Crystal; Space group; Functional; Remark; Energy per atom referenced to the Pmmm structure [meV per atom]
monoclinic AgKO2; C2/m; AM05; doubtful: it includes the strain energy of another functional's geometry; 0.540